Computed values

| Compound | Space group | Method | Remark | Result |
|---|---|---|---|---|
| TiNiAs | No. 194 | r2SCAN | doubtful: it relaxed to a cell whose proportions differ from the given one's by over 8%; without LO-TO splitting | highest zone-center phonon frequency 349 cm-1 |
| B2CTe | I-42d | LDA | - | volume 11.2 Å³/atom |